Computed values

Rb2PdSe2 (Immm)
functional: DSH+SOC
calculated VBM–CBM gap: 2.3 eV